BeZnSi2As4 (space group C2) by DFT-PBEsol => energy of formation -0.2 eV/atom
Ga3Al3P4N2 (space group P3m1) by TM (remark: doubtful: the cell isn't fully relaxed) => energy of formation -0.4 eV/atom
PtZn2Ge (space group P63/mmc) by DFT (LDA) (remark: doubtful: it includes the strain energy of another functional's geometry) => energy of formation -0.3 eV/atom
Re4Fe2PtCo3 (space group P4mm) by r²SCAN-L (remark: doubtful: it includes the strain energy of another functional's geometry) => energy of formation 0.2 eV/atom
Fe2Ga3 (space group P-3m1) by MACE-MPA-0 (machine-learned potential) => energy of formation -0.1 eV/atom
MnGa2 (space group P4/mmm) by RPA@PBEsol (remark: doubtful: it includes the strain energy of another functional's geometry) => energy of formation -0.2 eV/atom
ordered Si0.5Ge0.4Sn0.1 (space group Imm2) by DFT (LDA) (remark: doubtful: it includes the strain energy of another functional's geometry) => energy of formation 0.1 eV/atom
AlB3Sb4 (space group R3m) by DFT-r2SCAN => energy of formation 0.3 eV/atom
B2 uranium arsenide by DFT (LDA) => energy of formation -0.4 eV/atom; vs observed: UAs (Fm-3m): formation enthalpy -234.3 kJ/mol (298 K)
Ti4MnSe8 (space group R-3m) by DFT-r2SCAN (remark: doubtful) => energy of formation -1.3 eV/atom
double perovskite LiLa2TaO6 by r²SCAN+D3(BJ)-ATM => energy of formation -3.4 eV/atom
Pt3Se4Te2 (space group Cm) by HSE06+D3(BJ) (remark: doubtful: it includes the strain energy of another functional's geometry) => energy of formation -0.5 eV/atom
In5As3S3 (space group Pmm2) by PET-OMAD-S (machine-learned potential) => energy of formation -0.3 eV/atom
A15 Ta3Sn by PET-OMat-S (machine-learned potential) => energy of formation 0.0 eV/atom
Na2AlFeO4 (space group P2/m) by DFT-PBEsol => energy of formation -2.0 eV/atom
TiCuB (space group R3m) by DFT-PBEsol => energy of formation -0.5 eV/atom
CuMnS2 (space group P63/mmc) by MACE-MPA-0 (machine-learned potential) => energy of formation -0.4 eV/atom
NaCuZrS3 (space group Cmcm) by SevenNet-0 (machine-learned potential) => energy of formation -1.2 eV/atom
LuYIn6 (space group P4/mmm) by PET-OMAD-S (machine-learned potential) => energy of formation -0.4 eV/atom
BaIrPb (space group P4/nmm) by BLYP (remark: doubtful: it includes the strain energy of another functional's geometry) => energy of formation -0.2 eV/atom
Rh3CuAl2 (space group P3m1) by r²SCAN+rVV10 (remark: doubtful: it includes the strain energy of another functional's geometry) => energy of formation -0.4 eV/atom
Ag2AsOF5 (space group Imm2) by MS-PBEl => energy of formation -1.4 eV/atom
Cd5SSe3Te (space group R3m) by DFT-PBEsol => energy of formation -0.4 eV/atom
V7Mo (space group P4/mmm) by DFT-HSE06 => energy of formation 0.0 eV/atom